First-principles data

tetragonal BaCu2As2 [No. 139] was studied in linear response in r²SCAN, where its λep (r2SCAN) equals 1.10.